Computed values

Formula	Theory	Remark	Result
the reaction RhH(CO)* → Rh(CO)* + H* on Rh(111)	harmonic transition-state theory on optB88-vdW//rev-vdW-DF2	the same calculation in rev-vdW-DF2 missed its lab check on barriers; a ligand is bound by another atom than usual	log10 k<sub>fwd</sub> (s⁻¹) at 200 °C 11.7; log10 k<sub>fwd</sub> (s⁻¹) at 300 °C 12.1; log10 k<sub>fwd</sub> (s⁻¹) at 400 °C 12.4
surface reaction Mo(CH<sub>2</sub>CHCHCH<sub>2</sub>)<sub>2</sub>_ads → Mo(CH<sub>2</sub>CHCHCH<sub>2</sub>)_ads + CH<sub>2</sub>CHCHCH<sub>2</sub>_ads over Mo(110)	harmonic transition-state theory on r2SCAN+rVV10//rev-vdW-DF2	the same calculation in rev-vdW-DF2 missed its lab check on barriers; the barrier may be too low, as DFT didn't follow the whole path; the barrier may be far too high, as the path may not begin at the reactant's lowest pose	log10 k<sub>fwd</sub> (s⁻¹) at 200 °C 4.7; log10 k<sub>fwd</sub> (s⁻¹) at 300 °C 6.1; log10 k<sub>fwd</sub> (s⁻¹) at 400 °C 7.1; log10 of the reverse rate constant in s⁻¹ at 300 °C, per site at unit coverages 4.7